{"formula": "PbCdAg2O4", "sg": "#121", "xc": "BEEF-vdW", "calculated band gap [eV]": 0.00}
{"formula": "HgNiRhCd", "sg": "#216", "xc": "DFT-PBEsol", "volume [Å³/atom]": 15.4}